3C-SiC [#216], Si-site Zr, N$_{defect}$ = 1E+20 cm-3, zero defect charge
functional: r2SCAN + T-matrix and Boltzmann transport
remark: this method missed its lab check; may not be converged in the phonon mesh
κ$_{ph}$ at 300 K for a 20 nm phonon-boundary scattering length: 30.2 W/(m K)
κ$_{ph}$ at 300 K for a 100 nm phonon-boundary scattering length: 64.9 W/(m K)
κ$_{ph}$ at 300 K for a 1000 nm phonon-boundary scattering length: 102 W/(m K)

α-GaN, Ga-site Ge, q = +1, w/o free-carrier scattering, directional avg.
functional: PBEsol (partly with r2SCAN force constants) + T-matrix and Boltzmann transport
remark: the same calculation in r2SCAN missed its lab check on dopants that give free carriers; the defect's scattering is probably a little low
k$_{L}$ (300 K, defect conc. 1e17 cm⁻³): 224 W/(m K)
phononic thermal conductivity at 300 K with 1 × 10¹⁸ defects per cubic centimeter: 224 W/(m K)
κ$_{lat}$(300 K) at a defect concentration of 1×10¹⁹ cm⁻³: 221 W/(m K)
lattice thermal conductivity at 300 K for a defect concentration of 1 × 10²⁰ cm⁻³: 201 W/(m K)
phonon thermal conductivity at 300 K and a defect density of 1 × 10²¹ cm⁻³: 138 W/(m K)